Computed values

1. RbNaAl2Cl8 in R-3: r2SCAN+SOC valence-band spin splitting 0.00 meV, valence-band spin-splitting strength αv 0.00 eV Å, conduction band spin-splitting energy 0.00 meV, conduction-band spin-splitting coefficient α 0.00 eV Å
2. Y2InSbO7 in Imma: GW (G₀W₀@r2SCAN) calculated smallest direct gap 4.60 eV, quasiparticle weight at the valence band maximum 0.78, Z factor at the conduction band edge 0.83, calculated band gap including spin-orbit coupling 4.61 eV, calculated direct band gap with SOC 4.61 eV; vs measured: Y2InSbO7 (pyrochlore, Fd-3m): optical gap 2.62 eV